When Rb-site Ba in OsAcRb2O6 (space group Fm-3m) (1 in 8) is calculated with PBEsol, the ΔE_sub is -2.69 eV.
When Ga substituting for Mg in Ca2MgAg4Al3 (space group P-4m2) (1 in 4) is calculated with OFR2 (remark: doubtful: it includes the strain energy of another functional's geometry), the ΔE_sub is -0.07 eV.
When Ga-site Ge (next to 6 Ga, 3 Nb and 3 V) in Ga2VNb3C2 (space group P3m1) (1 in 8) is calculated with MACE-MPA-0 (machine-learned potential), the ΔE_sub is -0.01 eV.
We ran r2SCAN on Al-site Cr in AlCuTe2 (space group I-42d) (1 in 8) (remark: doubtful) and found that its ΔE_sub is 1.21 eV.
When Te substituting for Br in RbBrCl2 (space group R-3m) (1 in 12) is calculated with PBEsol, the ΔE_sub is 1.04 eV.
When substitutional Si in body-centered cubic Mo (1 in 32) is calculated with HSE06 (remark: doubtful: it includes the strain energy of another functional's geometry), the ΔE_sub is -0.64 eV.
When Zn-site Cu in Zn4RuSc2 (space group P4/nmm) (1 in 16) is calculated with r2SCAN, the ΔE_sub is 0.40 eV.
When In-site Cd in AlInP2 (space group I-42d) (1 in 8) is calculated with LDA (remark: doubtful: it includes the strain energy of another functional's geometry), the ΔE_sub is 1.17 eV.
We ran MACE-MPA-0 (machine-learned potential) on Al-site Si in Al2CuRh (space group Fm-3m) (1 in 16) and found that its ΔE_sub is 0.76 eV.
We ran HSE06 on S-site C in TiS (space group P-6m2) (1 in 27) and found that its ΔE_sub is 3.17 eV.
When S-site N (site 1 of 2) in CuYS2 (space group P212121) (1 in 16) is calculated with PBEsol, the ΔE_sub is 2.07 eV.
We ran r2SCAN+SOC on Se-site P (site 3 of 3) in Hg3Cd2Se3Te2 (space group Cm) (1 in 9) (remark: doubtful: it includes the strain energy of another functional's geometry) and found that its ΔE_sub is 1.24 eV.
When Hf-site Y (next to 9 Hf, 1 Mo and 4 Pd) in PdMoHf4 (space group P4/mmm) (1 in 16) is calculated with PBEsol, the ΔE_sub is 0.36 eV.
We ran MS-B86bl on Sn-site Pb in Sn2TaS4Se2 (space group P-3m1) (1 in 8) (remark: doubtful: it includes the strain energy of another functional's geometry) and found that its ΔE_sub is 1.42 eV.
We ran r2SCAN-L on Ga-site Cd in GaCr4W (space group F-43m) (1 in 4) and found that its ΔE_sub is 1.28 eV.
When Te-site Sb (site 1 of 2) in Cd6SSe3Te2 (space group Pm) (1 in 8) is calculated with r2SCAN, the ΔE_sub is 1.72 eV.